Task: estimate the DFT (LDA) result for BiY3O4Se2 in No. 38 ((010)-plane biaxial strain: +1%).
Answer: energy relative to the unstrained cell 1.984 meV/atom and mean in-plane stress, positive in tension 1.843 GPa

Task: estimate the DFT-PBEsol result for ZnYPO in No. 166 ((10-10)-plane biaxial strain: +1.6%).
Answer: energy relative to the unstrained cell 5.056 meV/atom and mean in-plane stress, positive in tension 3.168 GPa

Task: estimate the PET-OMAD-S (machine-learned potential) result for Li3SbO4 in I4/mmm (+1.6% biaxial strain in the (001) plane).
Answer: energy relative to the unstrained cell 4.507 meV/atom and mean in-plane stress, positive in tension 4.690 GPa

Q: What does SevenNet-l3i5 (machine-learned potential) give for Cr2FeKO8 in No. 12 (+2% (001) biaxial strain, out-of-plane dimension fixed)?
A: The energy relative to the unstrained cell is 3.666 meV/atom and the mean in-plane stress, positive in tension is 1.761 GPa.

Q: What does PET-OMAD-S (machine-learned potential) give for SrAuSi3 in I4mm (+0.75% biaxial strain in the (001) plane)?
A: The energy relative to the unstrained cell is 0.618 meV/atom and the mean in-plane stress, positive in tension is 0.718 GPa.

Task: estimate the PET-OMat-S+D3(BJ) (machine-learned potential) result for Hg5SeTe4 in No. 8 ((001)-plane biaxial strain: +0.5%).
Answer: energy relative to the unstrained cell 0.262 meV/atom and mean in-plane stress, positive in tension 0.238 GPa

Q: What does PET-MAD-S 1.6 (machine-learned potential) give for MoW7 in No. 115 (+2% [110] uniaxial strain)?
A: The energy relative to the unstrained cell is 5.361 meV/atom and the uniaxial stress, positive in tension is 5.279 GPa.

Task: estimate the DFT (LDA) result for AlScN2 in No. 12 (+3% (001) biaxial strain, out-of-plane dimension fixed).
Answer: energy relative to the unstrained cell 29.22 meV/atom and mean in-plane stress, positive in tension 15.15 GPa

Q: What does DFT-PBEsol give for SnSi5C6 in P3m1 (-3% uniaxial strain along [0001])?
A: The energy relative to the unstrained cell is 15.77 meV/atom and the uniaxial stress, positive in tension is -15.13 GPa.

Q: What does PET-OMAD-S (machine-learned potential) give for NbTi5 in No. 25 (-3% (001) biaxial strain, out-of-plane dimension fixed)?
A: The energy relative to the unstrained cell is 26.99 meV/atom and the mean in-plane stress, positive in tension is -9.248 GPa.

Task: estimate the PET-OMAD-S (machine-learned potential) result for Zr2Ba2N3F3 in No. 99 ((001)-plane biaxial strain: -1%).
Answer: energy relative to the unstrained cell 2.378 meV/atom and mean in-plane stress, positive in tension -2.219 GPa

Task: estimate the MACE-MPA-0 (machine-learned potential) result for Mo5B6 in No. 65 ((001)-plane biaxial strain: +1.5%).
Answer: energy relative to the unstrained cell 8.543 meV/atom and mean in-plane stress, positive in tension 9.055 GPa

Task: estimate the PBE+D3 result for Al2AsSb in No. 160 ((0001)-plane biaxial strain: -1.6%) (remark: doubtful: it includes the strain energy of another functional's geometry).
Answer: energy relative to the unstrained cell 0.739 meV/atom

Task: estimate the GFN1-xTB (tight binding) result for wurtzite GaN in P63mc (+1% biaxial strain in the (0001) plane, other dimensions held).
Answer: energy relative to the unstrained cell 1.892 meV/atom and mean in-plane stress, positive in tension 2.275 GPa

Q: What does revPBE+D3(BJ) give for ZnGeN2 (zinc germanium nitride) in No. 160 (shear strain of +1.5% between the [11-20] and [1-100] directions)?
A: The energy relative to the unstrained cell is 0.586 meV/atom and the shear stress is 1.149 GPa.

Task: estimate the DFT-r2SCAN result for a sheet of WMo3O12 (-2% biaxial strain in its plane) (remark: doubtful).
Answer: energy relative to the unstrained cell 9.806 meV/atom

Task: estimate the DFT-PBEsol result for ScInN2 in R-3m (-0.75% biaxial strain in the (0001) plane).
Answer: energy relative to the unstrained cell 2.013 meV/atom and mean in-plane stress, positive in tension -3.388 GPa

Task: estimate the DFT-PBEsol result for GaInAsSb in No. 25 (+1.6% (100) biaxial strain, out-of-plane dimension fixed).
Answer: energy relative to the unstrained cell 5.508 meV/atom and mean in-plane stress, positive in tension 1.944 GPa

Task: estimate the MACE-MPA-0+D3(BJ) (machine-learned potential) result for beta-Y2Si2O7 in C2/m (-1.6% biaxial strain in the (100) plane).
Answer: energy relative to the unstrained cell 3.786 meV/atom and mean in-plane stress, positive in tension -2.890 GPa

Task: estimate the bond-order (force field) result for ZnCdTe2 in No. 160 ((0001)-plane biaxial strain: -1.2%).
Answer: energy relative to the unstrained cell 1.617 meV/atom and mean in-plane stress, positive in tension -0.792 GPa

Q: What does PET-OMat-S (machine-learned potential) give for W3Mn3Pt2 in P-6m2 (-3% biaxial strain in the (11-20) plane)?
A: The energy relative to the unstrained cell is 35.72 meV/atom and the mean in-plane stress, positive in tension is -13.23 GPa.

Q: What does MACE-MPA-0 (machine-learned potential) give for a two-dimensional structure of In8Te2Se5S (uniaxially strained in-plane by +3%, normal to a shortest lattice vector, remaining dimensions unchanged)?
A: The energy relative to the unstrained cell is 4.855 meV/atom and the uniaxial stress, positive in tension is 1.363 N/m.

Q: What does PET-OMat-S (machine-learned potential) give for AlGaYN3 in No. 44 ((001)-plane biaxial strain: +0.8%)?
A: The energy relative to the unstrained cell is 1.830 meV/atom and the mean in-plane stress, positive in tension is 3.227 GPa.

Q: What does PBE+D3 give for a sheet of Cd2ZnCl6 (+3.6% biaxial strain in its plane)?
A: The energy relative to the unstrained cell is 14.82 meV/atom and the mean in-plane stress, positive in tension is 1.538 N/m.

Task: estimate the PET-MAD-S 1.6 (machine-learned potential) result for PbZrO3 (lead zirconate) in No. 38 ((001)-plane biaxial strain: -1.2%).
Answer: energy relative to the unstrained cell 3.654 meV/atom and mean in-plane stress, positive in tension -3.375 GPa

Q: What does GFN1-xTB (tight binding) give for Ga3InO6 in No. 8 (+1.6% [001] uniaxial strain)?
A: The energy relative to the unstrained cell is 1.522 meV/atom and the uniaxial stress, positive in tension is 2.563 GPa.

Q: What does PET-MAD-S 1.6 (machine-learned potential) give for GaCuSi in No. 129 ((001)-plane biaxial strain: -4.5%)?
A: The energy relative to the unstrained cell is 15.89 meV/atom and the mean in-plane stress, positive in tension is -3.566 GPa.

Q: What does EAM (force field) give for Ni3Pd2CoFe2 in No. 12 (+1.6% (010) biaxial strain, out-of-plane dimension fixed)?
A: The energy relative to the unstrained cell is 6.563 meV/atom and the mean in-plane stress, positive in tension is 5.147 GPa.

Task: estimate the PET-MAD-S 1.6 (machine-learned potential) result for VTi3C2N2 in No. 8 ((001)-plane biaxial strain: -2.4%).
Answer: energy relative to the unstrained cell 20.39 meV/atom and mean in-plane stress, positive in tension -14.65 GPa

Task: estimate the PET-OMat-S (machine-learned potential) result for monoclinic zirconia in No. 14 ((010)-plane biaxial strain: -2.25%).
Answer: energy relative to the unstrained cell 8.270 meV/atom and mean in-plane stress, positive in tension -4.980 GPa

Q: What does optB86b-vdW give for cristobalite-type BAsO4 in I-4 (+3% biaxial strain in the (001) plane, other dimensions held)?
A: The energy relative to the unstrained cell is 5.543 meV/atom and the mean in-plane stress, positive in tension is 2.954 GPa.

Task: estimate the DFT (LDA) result for CdHgSeTe in P3m1 (+2.25% shear strain between [0001] and [11-20]).
Answer: energy relative to the unstrained cell 0.576 meV/atom and shear stress 0.269 GPa